ZrHfO4 (P-1), S(O), an ordered alloy, on the 2i site with 1 Hf + 2 Zr + 1 O neighbours at a mean 2.20 Å by DD-RSH-CAM (remark: this charge state isn't settled) → S–O nearest-neighbour bond length for charge +6 1.49 Å, off-center displacement of S (charge state +6) 1.31 Å, S–O nearest-neighbour bond length for charge +4 1.59 Å, off-center displacement of S (charge state +4) 1.92 Å, S–O nearest-neighbour bond length for charge +2 1.67 Å, off-center displacement of S (charge state +2) 1.41 Å